When Ta substituting for Si at the 90° Shockley partial in Si (elemental silicon) (space group Fd-3m) (Burgers vector 1/6⟨112⟩, line along ⟨110⟩, glide plane (111), core structure: glide set, with the single-period reconstruction, one defect per 15.4 Å of line) is calculated with r2SCAN meta-GGA (remark: this method missed its lab check; the clean core has a lower form, which was corrected for), the binding energy to the dislocation (positive if they attract, Fermi level 0.08 eV above the valence band) is 1.67 eV and the binding energy to the dislocation (positive if they attract, Fermi level 0.59 eV above the valence band) is 1.82 eV. When N on Si's site at the Si core of the Lomer edge dislocation in SiC (space group F-43m) (Burgers vector 1/2⟨110⟩, line along ⟨110⟩, glide plane (001), core structure: 5/7 ring, one defect per 12.3 Å of line) is calculated with r2SCAN meta-GGA (remark: this method missed its lab check in Si; the crystal between the cell's cores is strongly sheared), the binding energy to the dislocation (positive if they attract, charge +1) is 3.05 eV and the binding energy to the dislocation (positive if they attract, charge 0) is 2.82 eV. When substitutional Ge on the C site at a perfect 60° dislocation in C (carbon) (space group Fd-3m) (Burgers vector 1/2⟨110⟩, line along ⟨110⟩, glide plane (111), core structure: glide set, with a 5/7 ring and its core atoms paired along the line, one defect per 10.1 Å of line) is calculated with HSE06 on r²SCAN geometries (remark: the same calculation in r2SCAN missed its lab check in Si), the binding energy to the dislocation (positive if they attract, Fermi level 0.05 eV above the valence band) is 4.97 eV and the binding energy to the dislocation (positive if they attract, Fermi level 4.3 eV above the valence band) is 5.77 eV.